Simulation summary

[r2SCAN meta-GGA] amorphous phase of In-Ga-Zn-O with 10:1:1 cation stoichiometry, In atom (bonded to 6 O; 3.06 Å from the defect) at interstitial H (charge -1; as a hydroxyl; nearest metals In at 2.7 Å, In at 2.8 Å, In at 2.8 Å, In at 3.0 Å and In at 3.0 Å) (remark: not checked against measurements; a learned potential made the glass; metals trap two of the electrons, and in HSE06 such forms are almost never as stable as charge +1; includes a lasting rearrangement of the glass; without the cell's charged background, about 0.2 eV higher per unit of positive charge; with the core hole its sign may differ): initial-state chemical shift of the In 1s binding energy from its mean in the defect-free film = -0.39 eV, In 1s binding energy shift in the initial-state approximation, relative to the same atom without the defect = 0.07 eV
[r2SCAN meta-GGA] amorphous In-Zn oxide (In:Zn = 5:1), In atom (neighbours O at 2.04, 2.08, 2.32, 2.38 and 2.52 Å; H at 1.87 Å; nearest metal In at 3.09 Å; 1.87 Å from the defect) at interstitial H (charge -1; as H on metal; nearest metals In at 1.9 Å, In at 1.9 Å, In at 2.3 Å, In at 3.0 Å and Zn at 3.6 Å) (remark: not checked against measurements; a learned potential made the glass; usually not the lowest form at this charge; without the cell's charged background, about 0.2 eV higher per unit of positive charge; with the core hole its sign may differ): initial-state chemical shift of the In 1s binding energy from its mean in the defect-free film = -0.05 eV, In 1s binding energy shift in the initial-state approximation, relative to the same atom without the defect = 0.31 eV
[r2SCAN meta-GGA] amorphous indium-gallium oxide (3:1 In:Ga), In atom (bonded to 6 O; 3.90 Å from the defect) at an O vacancy holding one H (charge +1; as H on metal; the missing O was bonded to 3 In and 1 Ga; nearest metals In at 2.1 Å, Ga at 2.2 Å, In at 2.2 Å, In at 2.5 Å and In at 3.4 Å) (remark: not checked against measurements; a learned potential made the glass; without the cell's charged background, about 0.2 eV higher per unit of positive charge; with the core hole its sign may differ): initial-state chemical shift of the In 1s binding energy from its mean in the defect-free film = 0.09 eV, In 1s binding energy shift in the initial-state approximation, relative to the same atom without the defect = 0.04 eV
[r2SCAN meta-GGA] amorphous indium-zinc oxide (1:3 In:Zn), In atom (bonded to 6 O; 3.98 Å from the defect) at an O vacancy (charge 0; the missing O was bonded to 2 In and 2 Zn; nearest metals In at 1.5 Å, In at 2.0 Å, Zn at 2.5 Å, Zn at 2.9 Å and Zn at 3.0 Å) (remark: not checked against measurements; a learned potential made the glass; includes a lasting rearrangement of the glass; with the core hole its sign may differ): initial-state chemical shift of the In 1s binding energy from its mean in the defect-free film = 0.39 eV, In 1s binding energy shift in the initial-state approximation, relative to the same atom without the defect = 0.08 eV
[r2SCAN meta-GGA] amorphous indium-gallium oxide (2:1 In:Ga), In atom (bonded to 6 O; 3.62 Å from the defect) at an O vacancy holding two H (charge 0; as two H on metals; the missing O was bonded to 1 In and 2 Ga; nearest metals Ga at 2.0 Å, Ga at 2.1 Å, In at 2.4 Å, In at 2.9 Å and Ga at 3.6 Å) (remark: not checked against measurements; a learned potential made the glass; with the core hole its sign may differ): initial-state chemical shift of the In 1s binding energy from its mean in the defect-free film = 0.50 eV, In 1s binding energy shift in the initial-state approximation, relative to the same atom without the defect = -0.09 eV
[r2SCAN meta-GGA] amorphous phase of In-Ga-Zn-O with 2:1:3 cation stoichiometry, In atom (bonded to 4 O; 3.51 Å from the defect) at interstitial H (charge -1; as a hydroxyl; nearest metals Zn at 2.4 Å, Ga at 2.5 Å, Ga at 2.5 Å, Ga at 2.6 Å and Zn at 3.3 Å) (remark: not checked against measurements; a learned potential made the glass; metals trap two of the electrons, and in HSE06 such forms are almost never as stable as charge +1; includes a lasting rearrangement of the glass; without the cell's charged background, about 0.2 eV higher per unit of positive charge; with the core hole its sign may differ): initial-state chemical shift of the In 1s binding energy from its mean in the defect-free film = 0.65 eV, In 1s binding energy shift in the initial-state approximation, relative to the same atom without the defect = 0.11 eV
[r2SCAN meta-GGA] amorphous indium-zinc oxide (1:1 In:Zn), In atom (with a share of the trapped electrons; neighbours O at 2.13, 2.17, 2.19 and 2.45 Å; nearest metal Zn at 2.73 Å; 1.84 Å from the defect) at an O vacancy (charge 0; the missing O was bonded to 2 In and 2 Zn; nearest metals Zn at 1.7 Å, In at 1.8 Å, In at 2.1 Å, Zn at 2.3 Å and Zn at 3.0 Å) (remark: not checked against measurements; a learned potential made the glass; with the core hole its sign may differ): initial-state chemical shift of the In 1s binding energy from its mean in the defect-free film = 0.20 eV, In 1s binding energy shift in the initial-state approximation, relative to the same atom without the defect = 0.44 eV
[r2SCAN meta-GGA] amorphous phase of In-Ga-Zn-O with 2:3:1 cation stoichiometry, In atom (bonded to 4 O and 1 H; to 5 O without the defect; 2.20 Å from the defect) at an O vacancy holding one H (charge -1; as H on metal; the missing O was bonded to 3 In and 1 Ga; nearest metals Ga at 2.0 Å, In at 2.3 Å, In at 2.3 Å, In at 2.4 Å and Ga at 2.8 Å) (remark: not checked against measurements; a learned potential made the glass; it may ionize in a larger cell; metals trap two of the electrons, and in HSE06 such forms are almost never as stable as charge +1; includes a lasting rearrangement of the glass; without the cell's charged background, about 0.2 eV higher per unit of positive charge; with the core hole its sign may differ): initial-state chemical shift of the In 1s binding energy from its mean in the defect-free film = -0.06 eV, In 1s binding energy shift in the initial-state approximation, relative to the same atom without the defect = 0.24 eV
[r2SCAN meta-GGA] In2O3 in the amorphous state, In atom (neighbours O at 2.05, 2.11, 2.16 and 2.19 Å; H at 1.88 Å; nearest metal In at 3.25 Å; 1.88 Å from the defect) at interstitial H (charge -1; as H on metal; nearest metals In at 1.9 Å, In at 2.7 Å, In at 2.9 Å, In at 3.1 Å and In at 3.2 Å) (remark: not checked against measurements; a learned potential made the glass; usually not the lowest form at this charge; without the cell's charged background, about 0.2 eV higher per unit of positive charge; with the core hole its sign may differ): initial-state chemical shift of the In 1s binding energy from its mean in the defect-free film = -0.24 eV, In 1s binding energy shift in the initial-state approximation, relative to the same atom without the defect = -0.25 eV
[r2SCAN meta-GGA] amorphous indium-zinc oxide (2:1 In:Zn), In atom (bonded to 4 O; to 5 O without the defect; 2.83 Å from the defect) at an O vacancy (charge +2; the missing O was bonded to 2 In and 1 Zn; nearest metals In at 2.4 Å, Zn at 2.6 Å, In at 2.8 Å, In at 3.0 Å and In at 3.1 Å) (remark: not checked against measurements; a learned potential made the glass; without the cell's charged background, about 0.2 eV higher per unit of positive charge; with the core hole its sign may differ): initial-state chemical shift of the In 1s binding energy from its mean in the defect-free film = 0.25 eV, In 1s binding energy shift in the initial-state approximation, relative to the same atom without the defect = 0.24 eV
[r2SCAN meta-GGA] amorphous phase of In-Ga-Zn-O with 3:1:1 cation stoichiometry, In atom (bonded to 5 O; 3.31 Å from the defect) at interstitial H (charge -1; as H on metal; nearest metals In at 1.8 Å, In at 1.9 Å, In at 3.1 Å, In at 3.3 Å and Ga at 3.4 Å) (remark: not checked against measurements; a learned potential made the glass; usually not the lowest form at this charge; without the cell's charged background, about 0.2 eV higher per unit of positive charge; with the core hole its sign may differ): initial-state chemical shift of the In 1s binding energy from its mean in the defect-free film = -0.15 eV, In 1s binding energy shift in the initial-state approximation, relative to the same atom without the defect = -0.07 eV
[r2SCAN meta-GGA] amorphous indium-gallium oxide (1:2 In:Ga), In atom (bonded to 6 O; to 5 O without the defect; 3.37 Å from the defect) at an O vacancy (charge +2; the missing O was bonded to 2 Ga; nearest metals Ga at 2.2 Å, Ga at 2.7 Å, Ga at 2.9 Å, In at 3.4 Å and In at 3.5 Å) (remark: not checked against measurements; a learned potential made the glass; without the cell's charged background, about 0.2 eV higher per unit of positive charge; with the core hole its sign may differ): initial-state chemical shift of the In 1s binding energy from its mean in the defect-free film = 0.41 eV, In 1s binding energy shift in the initial-state approximation, relative to the same atom without the defect = 0.00 eV
[r2SCAN meta-GGA] amorphous phase of In-Ga-Zn-O with 3:2:1 cation stoichiometry, In atom (bonded to 6 O; to 5 O without the defect; 2.86 Å from the defect) at interstitial H (charge +1; as a hydroxyl; nearest metals Ga at 2.4 Å, Ga at 2.6 Å, Ga at 2.6 Å, In at 2.6 Å and In at 2.9 Å) (remark: not checked against measurements; a learned potential made the glass; without the cell's charged background, about 0.2 eV higher per unit of positive charge; with the core hole its sign may differ): initial-state chemical shift of the In 1s binding energy from its mean in the defect-free film = 0.30 eV, In 1s binding energy shift in the initial-state approximation, relative to the same atom without the defect = 0.29 eV
[r2SCAN meta-GGA] low-density a-InGaZnO4 (ρ = 4.75 g/cm³), In atom (with a share of the trapped electrons; neighbours O at 2.13, 2.14, 2.14, 2.19 and 2.38 Å; nearest metal Zn at 2.88 Å; 2.39 Å from the defect) at an O vacancy holding one H (charge -1; as H on metal; the missing O was bonded to 2 In, 1 Ga and 1 Zn; nearest metals In at 1.7 Å, Ga at 2.0 Å, In at 2.4 Å, Zn at 2.7 Å and Zn at 3.4 Å) (remark: not checked against measurements; a learned potential made the glass; it may ionize in a larger cell; metals trap two of the electrons, and in HSE06 such forms are almost never as stable as charge +1; without the cell's charged background, about 0.2 eV higher per unit of positive charge; with the core hole its sign may differ): initial-state chemical shift of the In 1s binding energy from its mean in the defect-free film = -0.07 eV, In 1s binding energy shift in the initial-state approximation, relative to the same atom without the defect = 0.16 eV
[r2SCAN meta-GGA] amorphous phase of In-Ga-Zn-O with 4:1:1 cation stoichiometry, In atom (with a share of the trapped electrons; neighbours O at 2.12, 2.32, 2.41, 2.41, 2.53 and 2.64 Å; nearest metal In at 2.87 Å; 2.83 Å from the defect) at interstitial H (charge -1; as a hydroxyl; nearest metals In at 2.5 Å, In at 2.5 Å, Zn at 2.5 Å, In at 2.8 Å and In at 3.0 Å) (remark: not checked against measurements; a learned potential made the glass; metals trap two of the electrons, and in HSE06 such forms are almost never as stable as charge +1; includes a lasting rearrangement of the glass; without the cell's charged background, about 0.2 eV higher per unit of positive charge; with the core hole its sign may differ): initial-state chemical shift of the In 1s binding energy from its mean in the defect-free film = 0.71 eV, In 1s binding energy shift in the initial-state approximation, relative to the same atom without the defect = 0.69 eV
[r2SCAN meta-GGA] amorphous phase of In-Ga-Zn-O with 5:1:3 cation stoichiometry, In atom (bonded to 5 O; 2.72 Å from the defect) at interstitial H (charge +1; as a hydroxyl; nearest metals Zn at 2.4 Å, Zn at 2.5 Å, Zn at 2.5 Å, In at 2.6 Å and In at 2.7 Å) (remark: not checked against measurements; a learned potential made the glass; the structure isn't a minimum in HSE06; includes a lasting rearrangement of the glass; without the cell's charged background, about 0.2 eV higher per unit of positive charge; with the core hole its sign may differ): initial-state chemical shift of the In 1s binding energy from its mean in the defect-free film = 0.14 eV, In 1s binding energy shift in the initial-state approximation, relative to the same atom without the defect = 0.17 eV